Simulation summary

GFN1-xTB (tight binding) gives ordered In0.5Ga0.25Al0.25N in Cm an energy of mixing from Ga3AlN4 and In3AlN4 in the Cm structure of -34.42 meV/atom.